| Formula | Space group | Case | Functional | Remark | Work function [eV] |
|---|---|---|---|---|---|
| Au1 In2 | P4/nmm, No. 129 | (100) surface plane, 5.3-Å-thick slab | PBEsol | - | 4.1 |
| Si4 Ti1 Zr1 | Amm2, No. 38 | (010) surface plane, 5.4-Å-thick slab | LDA | - | 4.3 |
| Ga1 Si1 Ti2 | Pmc21, No. 26 | (010) surface plane, 10.2-Å-thick slab | PBE | - | 4.2 |
| Ga1 In2 Se4 | - | neutral missing Se atom (VSe) (next to 1 Ga) in a sheet, 28 atoms/cell | PBEsol | doubtful | 4.2 |
| C1 N2 Ti3 | Immm, No. 71 | (001) surface plane, 18.0-Å-thick slab | PBEsol | - | 3.0 |
| FeNiB2 | Amm2 | (010) surface, 7.1 Å film | PBEsol | - | 4.8 |
| Se8 Sn3 Ta1 | C2/m, No. 12 | atomically thin sheet, thickness of 2 layers | r2SCAN+D3(BJ) | - | 5.6 |
| Au1 Cu1 Sn2 | - | (10-10)-oriented film, thickness ~8 Å, In replacing the outermost Sn atoms | PBE | - | 3.9 |
| Ge1 Ni2 Si1 | Pmn21, No. 31 | (100) surface plane, 8.5-Å-thick slab | optB88-vdW | - | 4.6 |
| Nb1 S6 W2 | - | S-site Cl (ClS) (next to 1 Nb and 2 W) in a sheet, site fraction 1/30 | r2SCAN | doubtful | 5.9 |
| Mo6 W1 | R-3, No. 148 | (11-20) surface plane, 11.7-Å-thick slab | r2SCAN | - | 4.2 |
| Hf1 Si2 Ti1 | P21/m, No. 11 | (110) surface plane, 6.0-Å-thick slab | r2SCAN | - | 3.3 |
| costibite (CoSbS) | - | (010) surface plane, 9.6-Å-thick slab | PBE | - | 4.2 |
| Hf3 S3 Se5 Ta1 | - | atomically thin sheet | r2SCAN | - | 5.1 |
| As1 Nb2 P1 | Pc, No. 7 | (010) surface plane, 9.6-Å-thick slab | WC | - | 3.8 |
| FeCo2 | P-3m1 | (11-20) surface, 6.2 Å film | PBEsol | - | 4.4 |
| TiNiGe | Pnma | (100) surface, 12.4 Å film | PBEsol | - | 3.0 |
| Gd1 Pd1 Ru1 Si2 | I-4m2, No. 119 | (100) surface plane, 8.2-Å-thick slab | PBE | - | 4.0 |
| L10 CuNi | P4/mmm, No. 123 | (110) surface plane, 5.2-Å-thick slab | r2SCAN | - | 4.9 |
| Ga2 H2 Sr1 | P-3m1, No. 164 | (11-20) surface plane, 6.7-Å-thick slab | PBE | - | 3.5 |
| C54 TiGe2 | - | (001) surface plane, 10.9-Å-thick slab | PBE | - | 4.3 |
| Pb2 S1 Se1 | R-3m, No. 166 | (11-20) surface plane, 6.5-Å-thick slab | PBE | - | 4.3 |
| Nb1 Pd1 Se6 Ta1 | Cm, No. 8 | atomically thin sheet, 1-layer | rVV10 | - | 5.3 |
| Hf1 N2 Ti1 | P4/mmm, No. 123 | (110) surface plane, 8.8-Å-thick slab | PBEsol | - | 2.4 |
| Pd1 Pt1 Si2 | Pmn21, No. 31 | (100) surface plane, 5.3-Å-thick slab | PBEsol | - | 4.7 |
| Co1 Ni1 W2 | Pmmm, No. 47 | (110) surface plane, 8.6-Å-thick slab | AM05 | - | 4.8 |
| Al2 Cu1 Ru1 | P4/mmm, No. 123 | (110) surface plane, 4.3-Å-thick slab | r2SCAN | - | 4.7 |
| N1 Zr1 | - | (10-10)-oriented film, ~8 Å thick | rev-vdW-DF2 | - | 3.5 |
| La1 Sr1 | - | (11-20)-oriented film, thickness ~8 Å, Ba replacing the outermost Sr atoms | PBEsol | - | 2.5 |
| C1 N1 Ti2 V2 | C2/m, No. 12 | (100) surface plane, 10.2-Å-thick slab | r2SCAN | - | 3.7 |
| Ag3 Zn1 | Pm-3m, No. 221 | (111) surface plane, 6.9-Å-thick slab | PBEsol | - | 4.6 |
| N1 Nb1 | - | (11-20)-oriented film, thickness ~8 Å, Hf replacing the outermost Nb atoms | r2SCAN+SOC | - | 4.1 |